Crystal & Case & Theory & Remark & Result \\
\hline
InGaZnO$_{4}$ in a low-density amorphous state at 5.53 g/cm³ & nearest metal to an H on metal at an O vacancy holding two H (charge +2) & r²SCAN ΔSCF & not checked against measurements; a learned potential made the glass; without the cell's charged background, about 0.2 eV higher per unit of positive charge; some sites include a lasting rearrangement of the glass & avg. ΔBE(Ga 2p) (4 Ga sites, vs. mean Ga BE of the defect-free film) 0.25 eV; Ga 2p BE shift vs. the defect-free film's Ga mean (lowest of 4 Ga sites) -0.03 eV; Ga 2p core-level binding energy shift relative to the Ga average in the defect-free film (maximum over 4 sites where the atom is Ga) 0.57 eV \\
amorphous InGaZnO_x (In/Ga/Zn molar ratio 1/1/2) & Ga atom (neighbours O at 1.89, 1.94, 1.94, 1.95 and 2.13 Å; nearest metal Zn at 2.80 Å; 1.7 Å from the defect) at an O vacancy (charge +2; the missing O was bonded to 2 Ga and 1 Zn; nearest metals Ga at 1.7 Å, Zn at 1.9 Å, Ga at 1.9 Å, Zn at 3.3 Å and In at 3.3 Å) & HSE06 ΔSCF on r²SCAN geometries & not checked against measurements; a learned potential made the glass; the structure isn't a minimum in HSE06; includes a lasting rearrangement of the glass; without the cell's charged background, about 0.2 eV higher per unit of positive charge & Ga 2p core-level binding energy shift relative to the Ga average in the defect-free film 0.48 eV \\